Calculations on the gas-phase oxidative addition Co(CO)3 + Cl2 → CoCl2(CO)3 with PBE0-D3(BJ)//ωB97X-D3(BJ) (remark: the same calculation in ωB97M-V missed its lab check on transition metals' reaction enthalpies; the path may end in a higher isomer of the product) yield a reaction enthalpy at 298 K of -268.1 kJ/mol.

With PW6B95-D3(BJ)//ωB97X-D3(BJ), we obtain for the gas-phase ligand exchange NiH(tmeda)Cl + BH3 → NiH2(tmeda) + BH2Cl (tmeda: tetramethylethylenediamine) (remark: not checked against measurements; a ground state's spin is unsure) a reaction enthalpy at 298 K of 47.6 kJ/mol.

Calculations on the gas-phase proton-transfer reaction RuCl2(CO)3 + HCOOH → Ru(HCOO)Cl(CO)3 + HCl with r2SCAN-D4//ωB97X-D3(BJ) (remark: the same calculation in ωB97M-V missed its lab check on transition metals' reaction enthalpies) yield a reaction enthalpy at 298 K of -43.9 kJ/mol.

With PBE0-D3(BJ)//ωB97X-D3(BJ), we obtain for the gas-phase protolysis ZrCl3F + HF → ZrCl2F2 + HCl (remark: the same calculation in ωB97M-V missed its lab check on transition metals' reaction enthalpies) a reaction enthalpy at 298 K of -18.3 kJ/mol.

Calculations on the gas-phase abstraction ScCp2Cl + H → ScCp2 + HCl with ωB97M-V//ωB97X-D3(BJ) (remark: this method missed its lab check on transition metals' reaction enthalpies) yield a reaction enthalpy at 298 K of 49.2 kJ/mol, a Gibbs energy of reaction at 100 °C and 1 bar of 33.8 kJ/mol, a Gibbs energy of reaction at 200 °C and 1 bar of 30.6 kJ/mol, a Gibbs energy of reaction at 300 °C and 1 bar of 27.6 kJ/mol and a Gibbs energy of reaction at 400 °C and 1 bar of 24.9 kJ/mol.

Calculations on the gas-phase proton-transfer reaction Ta(NH2)2I3 + NH3 → Ta(NH2)3I2 + HI with r2SCAN-D4//ωB97X-D3(BJ) (remark: the same calculation in ωB97M-V missed its lab check on transition metals' reaction enthalpies) yield a reaction enthalpy at 298 K of 39.3 kJ/mol.

Calculations on the gas-phase proton-transfer reaction RuOF4 + HCOOH → RuO(HCOO)F3 + HF with PBE0-D3(BJ)//ωB97X-D3(BJ) (remark: the same calculation in ωB97M-V missed its lab check on transition metals' reaction enthalpies) yield a reaction enthalpy at 298 K of -17.0 kJ/mol.

Calculations on the gas-phase proton-transfer reaction Ru(OH)Cl3 + H2O → Ru(OH)2Cl2 + HCl with PBE0-D3(BJ)//ωB97X-D3(BJ) (remark: the same calculation in ωB97M-V missed its lab check on transition metals' reaction enthalpies) yield a reaction enthalpy at 298 K of 18.1 kJ/mol.

Calculations on the gas-phase insertion MoBr4 + SiCl2 → Mo(SiBrCl2)Br3 with r2SCAN-D4//ωB97X-D3(BJ) (remark: the same calculation in ωB97M-V missed its lab check on transition metals' reaction enthalpies) yield a reaction enthalpy at 298 K of -153.4 kJ/mol.

With PBE0-D3(BJ)//ωB97X-D3(BJ), we obtain for the gas-phase proton-transfer reaction Ti(NH2)2I2 + NH3 → Ti(NH2)3I + HI (remark: the same calculation in ωB97M-V missed its lab check on transition metals' reaction enthalpies) a reaction enthalpy at 298 K of 70.3 kJ/mol.

Calculations on the gas-phase reaction HfCp2Cl2 + Si(NH2)4 → Hf(NHSi(NH2)3)Cp2Cl + HCl (second reactant: a molecular model of an amino group; surface modeled: silicon nitride) with PW6B95-D3(BJ)//ωB97X-D3(BJ) (remark: not checked against measurements) yield a reaction enthalpy at 298 K of 81.2 kJ/mol.

With r2SCAN-D4//ωB97X-D3(BJ), we obtain for the gas-phase protolysis W(CH3)4(NH2)2 + NH3 → W(CH3)3(NH2)3 + CH4 (remark: the same calculation in ωB97M-V missed its lab check on transition metals' reaction enthalpies) a reaction enthalpy at 298 K of -105.5 kJ/mol.

With PBE0-D3(BJ)//ωB97X-D3(BJ), we obtain for the gas-phase proton-transfer reaction Ta(CH3)2Cl2I + HI → Ta(CH3)Cl2I2 + CH4 (remark: the same calculation in ωB97M-V missed its lab check on transition metals' reaction enthalpies) a reaction enthalpy at 298 K of -129.8 kJ/mol.

With PW6B95-D3(BJ)//ωB97X-D3(BJ), we obtain for the gas-phase proton-transfer reaction AlH(C2H5)2 + H2 → AlH2(C2H5) + C2H6 a reaction enthalpy at 298 K of -23.5 kJ/mol.

Calculations on the gas-phase ligand exchange Ni(dmap)2 + Si2H6 → NiH(dmap) + CH3N(CH3)CH2CH(CH3)OSiH2SiH3 (dmap: 1-dimethylamino-2-propoxide) with r2SCAN-D4//ωB97X-D3(BJ) (remark: not checked against measurements) yield a reaction enthalpy at 298 K of 98.9 kJ/mol.

With ωB97M-V//ωB97X-D3(BJ) (ωB97X-V for some structures), we obtain for the vapor-phase oxidative addition (OA) step Ru(C6H6) + CH4 → RuH(C6H6)(CH3) (remark: this method missed its lab check on transition metals' reaction enthalpies) a reaction enthalpy at 298 K of -67.8 kJ/mol, a Gibbs energy of reaction at 100 °C and 1 bar of -18.5 kJ/mol, a Gibbs energy of reaction at 200 °C and 1 bar of -5.0 kJ/mol, a Gibbs energy of reaction at 300 °C and 1 bar of 8.2 kJ/mol and a Gibbs energy of reaction at 400 °C and 1 bar of 21.3 kJ/mol.

With PBE0-D3(BJ), we obtain for the gas-phase reaction CH3C(CH3)NCHCH2 → CH3C(CH3)NH + C2H2 (remark: not checked against measurements) a reaction enthalpy at 298 K of 171.3 kJ/mol and a reaction entropy at 298 K and 1 bar of 148 J/(mol K).

Calculations on the gas-phase protolysis Ni(acac)2 + (CH3)3CNH2 → Ni((CH3)3CNH)(acac) + Hacac (Hacac: acetylacetone (enol), acac: acetylacetonate) with PBE0-D3(BJ)//ωB97X-D3(BJ) (remark: the same calculation in ωB97M-V missed its lab check on transition metals' reaction enthalpies; a ground state's spin is unsure) yield a reaction enthalpy at 298 K of 108.9 kJ/mol.

Calculations on the gas-phase proton-transfer reaction GeH2Cl2 + H2 → GeH3Cl + HCl with r2SCAN-D4//ωB97X-D3(BJ) yield a reaction enthalpy at 298 K of 62.7 kJ/mol.

Calculations on the gas-phase reaction Ir(Me-amd)(CO)2 + CH3OH → Ir(CH3O)(CO)2 + HMe-amd (HMe-amd: N,N'-dimethylacetamidine, Me-amd: N,N'-dimethylacetamidinate) with r2SCAN-D4//ωB97X-D3(BJ) (remark: the same calculation in ωB97M-V missed its lab check on transition metals' reaction enthalpies) yield a reaction enthalpy at 298 K of 112.0 kJ/mol.

With r2SCAN-D4//ωB97X-D3(BJ), we obtain for the gas-phase abstraction Ir(EtCp)(CO)2 + H → Ir(cyclo[C(CH2CH2)CHCHCHCH])(CO)2 + H2 (remark: the same calculation in ωB97M-V missed its lab check on transition metals' reaction enthalpies) a reaction enthalpy at 298 K of -25.9 kJ/mol.

With CCSD(T)//ωB97X-D3(BJ), we obtain for the gas-phase ligand exchange WH2Br3 + AlH3 → WH3Br2 + AlH2Br (remark: not checked against measurements; strong spin-orbit coupling is left out) a reaction enthalpy at 298 K of -44.2 kJ/mol.

With PW6B95-D3(BJ)//ωB97X-D3(BJ), we obtain for the protolysis of Rh(EtCp)(CO)2 with HBr in the gas phase, yielding RhBr(CO)2 + EtCpH (EtCpH: 1-ethylcyclopentadiene) (remark: the same calculation in ωB97M-V missed its lab check on transition metals' reaction enthalpies) a reaction enthalpy at 298 K of 81.8 kJ/mol.

With PW6B95-D3(BJ)//ωB97X-D3(BJ), we obtain for the gas-phase protolysis Cu(acac)2 + CH3CH(CH3)OH → Cu(CH3CH(CH3)O)(acac) + Hacac (Hacac: acetylacetone (enol), acac: acetylacetonate) (remark: the same calculation in ωB97M-V missed its lab check on transition metals' reaction enthalpies) a reaction enthalpy at 298 K of 96.0 kJ/mol.